Computed values

[r2SCAN] orthorhombic RuLaC2 in Cmcm, #63: K_0 = 159 GPa
[r2SCAN] tetragonal Sr3Si4 in P4_2/mnm, #136: K_0 = 41 GPa
[r2SCAN] CoPt in C2/m: K_0 = 218 GPa
[r2SCAN] orthorhombic NiZr3O in Cmcm, #63: K_0 = 162 GPa
[r2SCAN] MgRuP in Pnma: K_0 = 158 GPa
[r2SCAN] orthorhombic Zn3Ni2Co in Cmmm, #65: K_0 = 158 GPa
[r2SCAN] tetragonal CuRuTi4 in P4/mmm, #123: K_0 = 150 GPa
[r2SCAN] tetragonal ZnRh2Ta in I4/mmm, #139: K_0 = 238 GPa